Computed values

## K₂Pb₂Si₂O₇(101̄0) surface (space group P3̄, trigonal), d_slab = 5.0 Å
DFT (PBE) results
mean distance to the nearest neighbour: 1.882 Å
distance between the film's outermost nuclei: 4.170 Å
shortest distance between two atoms: 1.636 Å

## lead bromide (space group Cmce, orthorhombic), nanosheet, 2-layer stack
rev-vdW-DF2 results
ionization energy: 7.07 eV

## TeSe(100) surface (space group C2, monoclinic), d_slab = 16.7 Å
DFT (PBEsol) results
ionization energy: 5.06 eV

## In₂GaPAs₂(112̄0) surface (space group P3m1, trigonal), d_slab = 4.2 Å
DFT (PBE) results
ionization energy: 5.29 eV

## TlIn (space group Imma, orthorhombic)
MACE-MPA-0 (machine-learned potential) results
volume: 29.4 Å³/atom

## Sn₃MgO₄ (space group P1̄, triclinic)
MACE-MPA-0 (machine-learned potential) results
elastic Debye temperature: 206.3 K

## InGaSe2 (space group Cm), sheet, 1 layer
HSE06@PBE results
computed smallest direct gap: 2.658 eV

## TiMoTe4 (space group C2/m)
PET-MAD-S 1.6 (machine-learned potential) results
remark: doubtful: it includes the strain energy of another functional's geometry
energy of formation: -0.51 eV/atom

## Al8PAs7 (space group Cm)
GFN1-xTB (tight binding) results
shear modulus (Hill average): 28.74 GPa
Young's modulus (Hill average): 75.56 GPa
highest zone-centre vibration of the computed cell: 411.4 cm⁻¹
Poisson's ratio (Hill average): 0.315
Vickers hardness (empirical estimate): 4.339 GPa
longitudinal speed of sound in a polycrystal: 5.358 km/s

## ScGaO₃(001) surface (space group C2/m, monoclinic), d_slab = 11.7 Å
SevenNet-l3i5 (machine-learned potential) results
surface energy: 1.38 J/m2

## Al₃InAsSb₃(112̄0) surface (space group R3m, rhombohedral), d_slab = 4.3 Å
rev-vdW-DF2 results
ionization energy: 4.36 eV

## MgB₂TiO₆ (space group R3̄, rhombohedral), neutral B-site vacancy (V_B), 40-atom supercell, referenced to the pure elements
PET-OMat-S (machine-learned potential) results
defect formation energy: 9.85 eV

## AgSe (space group F-43m), (110) surface, 12.4 Å film
DFT (PBEsol) results
density of states within about 0.2 eV of the Fermi level: 0.913 states/eV per atom

## CSi3 (space group P3m1), neutral C interstitial, 36-atom cell, Si-rich
AM05 results
remark: doubtful: it includes the strain energy of another functional's geometry
defect formation energy: -0.19 eV

## WGeSi, slab model of the (110) surface, approximately 14 Å thick, with Ti on the outermost Ge sites
r2SCAN meta-GGA results
density of states at the Fermi level: 0.475 states/eV per atom
spin polarisation near the Fermi level: -43.24 %
largest spin moment on one atom: 0.456 μB

## SiGeCO₂ (space group C222₁, orthorhombic)
rSCAN results
computed band gap: 2.60 eV